Simulation summary

* Zn12Au7Ba2 [No. 174]: r2SCAN number of electrons in occupied 5p states per Ba atom 6.0, DOS-weighted average of E − EF over occupied Ba 5p states -13.62 eV, number of electrons in occupied 5d states per Au atom 9.8, DOS-weighted average of E − EF over occupied Au 5d states -5.03 eV, number of electrons in occupied 3d states per Zn atom 10, DOS-weighted average of E − EF over occupied Zn 3d states -7.60 eV
* AuLa3GeS7 [No. 173]: r2SCAN main component Vzz of the EFG tensor at La -7.49 ×10²¹ V/m², asymmetry parameter η of the La EFG tensor 0.96, absolute value of eQV_zz/h at the lanthanum nucleus 37.3 MHz, maximum lanthanum nuclear quadrupole resonance (NQR) frequency 7.21 MHz, main component Vzz of the EFG tensor at Ge -2.32 ×10²¹ V/m², asymmetry parameter η of the Ge EFG tensor 0.00